Simulation summary

r²SCAN predicts that an O atom (bonded to 1 In, 1 Ga and 1 Zn; 2.66 Å from the defect) at an O vacancy (charge 0; the missing O was bonded to 2 Ga and 1 Zn; nearest metals Ga at 1.5 Å, Ga at 1.8 Å, Ga at 3.2 Å, Zn at 3.3 Å and Zn at 3.4 Å) in amorphous In-Ga-Zn oxide (In:Ga:Zn = 1:1:2) (remark: not checked against measurements; a learned potential made the glass; includes a lasting rearrangement of the glass; with the core hole its sign may differ) has an initial-state O 1s binding-energy shift (relative to its element's mean in the defect-free film) of -0.04 eV and an initial-state O 1s binding-energy shift (relative to the same atom without the defect) of -0.14 eV.
r²SCAN predicts that Al on Ga's site next to interstitial H in wurtzite GaN (space group P63mc) (charge -1, Cs symmetry, local vibrational mode: the 3rd highest of 6) has a share of the mode's kinetic energy (on the defect's H) of 0.95 and an angle of the motion from the c axis (for the defect's H) of 7 degrees.
harmonic transition-state theory on r2SCAN+rVV10//rev-vdW-DF2 gives the surface dissociation step SiICH₂CHCH₂* + * → SiCH₂CHCH₂* + I* on Ni/Si-terminated NiSi(111) (remark: the same calculation in rev-vdW-DF2 missed its lab check on barriers; a pose that displaces a surface atom is lower; the saddle has no imaginary mode on a rigid slab; the surface itself rearranges) a log10 of the backward rate constant in s⁻¹ (300 °C, per site at unit coverages) of 9.0.
PBEsol (partly with r2SCAN force constants) + T-matrix and Boltzmann transport predicts that a Sn<sub>Zn</sub> center in zinc(II) oxide (charge +2, no free-carrier scattering, 1e20 defects/cm³, averaged over directions) (remark: the same calculation in r2SCAN missed its lab check on dopants that give free carriers; the defect's scattering is probably a little low; the change in the bonds probably reaches beyond the atoms calculated) has a lattice thermal conductivity at 300 K (with only the defect's force-constant change) of 35.5 W/(m K).
r2SCAN+rVV10 predicts that acetic acid adsorbed on Si(100)-(2×1), with one NH2 and one H on each dimer, and every NH2 on the same side of the row (coverage 0.85 per nm², reacted: 1 of its O on 1 Si, 1 of its C on 1 Si, inserted into a surface bond, and in the surface 1 Si-Si bond opened) (remark: not checked against measurements; other products may be lower) has a reactive adsorption energy from the gas (negative if exothermic) of -0.99 eV.
B2GP-PLYP-D3(BJ)//ωB97X-D3(BJ) gives the gas-phase dissociative electron attachment e⁻ + tBu-amd → (CH3)2CNC(CH3)NC(CH3)3 + CH3⁻ (parent molecule: the neutral radical of the N,N'-di-tert-butylacetamidinato ligand) (remark: not checked against measurements) a thermochemical threshold energy at 0 K of 0.56 eV.
r2SCAN ΔSCF on r2SCAN+rVV10 geometries predicts that a surface Ti atom (bonded to H and 5 N; 0.1 Å above the adsorbate-free surface's top heavy atom) beside reacted HBr (split into Br (on Ti) and H (on Ti)) on bare TiN(100) (coverage 0.86 per nm²) (remark: its lab check passed, but had no case like this; its calibration, in a metal, may not carry over; other products may be lower) has a core-level Ti 2p3/2 binding energy (from the Fermi level, calibrated to one measured line) of 455.01 eV.
ωB97X-D3(BJ) predicts that the gas-phase reaction Ti(N(CH3)2)4 + Si(OH)(NH2)3 → Ti(OSi(NH2)3)(N(CH3)2)3 + HN(CH3)2 (second reactant: a molecular model of a silanol on nitride; surface modeled: silicon nitride) has a Ti-N distance (reacting bond in the first reactant) of 1.90 Å, a Ti-N Mayer bond order (reacting bond in the first reactant) of 0.96, a Hirshfeld charge on the Ti in the first reactant of 0.51 e, a H-O distance (reacting bond in the second reactant) of 0.96 Å and a H-O Mayer bond order (reacting bond in the second reactant) of 0.94.
DD-r2SCAN gives a B<sub>C</sub> center in 3C-silicon carbide (space group F-43m, cubic) (in its lowest form at each charge) (remark: not checked against measurements) a transition level above valence band (0/-1) of 0.84 eV, a pressure coefficient of the transition level's height above the valence band (0/-1) of 3 meV/GPa and a pressure coefficient of the transition level's depth below the conduction band (0/-1) of -5 meV/GPa. Measurements on SiC (3C, F-43m) find a defect level above the valence band of 0.3 eV (for B, acceptor, shallow boron level).
scalar-relativistic r2SCAN predicts that an isolated neutral Br–Ru atom pair (lowest electronic state found, the interaction energy over the bare nuclei's repulsion) (remark: not checked against measurements) has a screening function (2.2 Å apart) of -0.000315.
PBEsol gives perovskite-type SrTiO<sub>3</sub> in which indium replaces 1 of the titanium atoms and fluorine replaces 1 of the oxygen atoms in 8 formula units (lowest arrangement found, stress-free, space group P1, pseudocubic axes a ≤ b ≤ c) (remark: not checked against measurements) a lattice constant a of 3.919 Å, a lattice constant b of 3.920 Å, a lattice constant c of 3.944 Å, a volume per formula unit of 60.57 Å³, a mean bond angle at the anions that join octahedra of 165.5 degrees and a largest deviation of a cell angle from 90° of 0.2 degrees.
ωB97M-V on a saddle from the learned potential OrbMol-v2 predicts that the gas-phase oxidative addition MoCl4 + Si2H6 → Mo(SiH3)2Cl4 (remark: not checked against measurements; DFT didn't confirm this saddle) has a transition-state electronic energy relative to the separated reactants (singlet path, step 2 of 2) of 105.0 kJ/mol.
transition-state theory on ωB97M-V//PBE0-D3(BJ) gives the gas-phase reaction Ge(NEtMe)2 → GeH(NEtMe) + MeN=CHMe (remark: not checked against measurements) a log10 of the high-pressure rate constant in s⁻¹ (200 °C) of -3.3, a log10 of the high-pressure rate constant in s⁻¹ (300 °C) of -0.3 and a log10 of the high-pressure rate constant in s⁻¹ (400 °C) of 1.9.
r²SCAN predicts that the Σ33 (225)[1-10] symmetric tilt grain boundary in rock-salt MgO (remark: from thin grains and few k-points, so it can be tenths of an eV off; the two grains' band edges are offset, which narrows the gap) has a highest occupied level relative to the bulk valence band maximum of 0.55 eV and a lowest empty level relative to the bulk conduction band minimum of -1.68 eV.
r2SCAN + spin-orbit coupling predicts that hafnium indium carbide MAX phase (r2SCAN structure) has a product ρλ of resistivity and mean free path (constant mean free path, along a) of 15.3 ×10⁻¹⁶ Ω m², a product ρλ of resistivity and mean free path (constant mean free path, along c) of 71.5 ×10⁻¹⁶ Ω m² and a product ρλ of resistivity and mean free path (constant mean free path, from the conductivity's mean over directions) of 20.8 ×10⁻¹⁶ Ω m².
LAK gives interstitial H in a stack of orthorhombic Hf0.5Zr0.5O2 between TiN(111) electrodes (1.8 Å from the electrode's outer plane at interface 1, 6.3×10¹³ per cm²) (remark: one site in one model; far spins add noise; not checked against measurements) a formation energy at the electrode's Fermi level (against H2 molecules) of -0.75 eV.